1. 4H-SiC, complex of Si-site Mg and Si-site Ti, 4H polytype, charge -2, C1 symmetry: PBEsol at r2SCAN's lattice interatomic distance d_Mg–C from the defect Mg, averaged over 4 adjacent C atoms 2.083 Å